First-principles data

Compound  Symmetry  Functional  Result
LuHBr2  R3m  vdW-DF-cx  density 6.70 g/cm³
CaCu5-type LaCu5  No. 191  DFT (r2SCAN)  magnetic moment 0.00 μB/atom
tetragonal CsRuOBr4  No. 131  DFT (r2SCAN)  volume 41.7 Å³/atom
Sb2OS2  P-1  r²SCAN+D4  formation energy -0.65 eV/atom
Lu(CN2)F  Pmmm  hybrid DFT (HSE06)  volume 16.4 Å³/atom
rhombohedral RaBaPbTeO6  No. 146  hybrid DFT (HSE06)  computed band gap 3.12 eV
triclinic BaGa2GeTe6  No. 1  DFT (r2SCAN)  computed least direct gap 1.48 eV
tetragonal Ba3CoH5 (barium cobalt hydride)  No. 140  DFT (r2SCAN)  largest atomic moment 0.83 μB; magnetisation 0.00 T; lead of parallel spins over the best other order -25.8 meV per magnetic atom
Sb2Te2S  R-3m  r²SCAN+rVV10  magnetic moment 0.00 μB/atom
LaBi2O4I  P4mm  r²SCAN+rVV10  density 7.88 g/cm³; energy above competing phases 134 meV/atom; cohesive energy 4.75 eV/atom
trigonal LiYZn2Si2 (lithium yttrium zinc silicide)  No. 164  DFT (r2SCAN)  bulk modulus 77 GPa
CdMnOF2  P-1  r²SCAN+U  volume 13.6 Å³/atom
TlBF4  C2/c  r²SCAN+rVV10  density 5.62 g/cm³; cohesive energy 4.88 eV/atom
orthorhombic Li5BO4  No. 59  DFT (r2SCAN)  density 2.29 g/cm³; energy above competing phases 50 meV/atom; cohesive energy 4.78 eV/atom
triclinic NaMnAsPO7  No. 1  r²SCAN+U  computed band gap 1.48 eV
GdCuZn  Imm2  DFT-PBE  density 8.15 g/cm³; energy above competing phases 8 meV/atom; cohesive energy 3.09 eV/atom; states at Fermi level 0.67 per eV per atom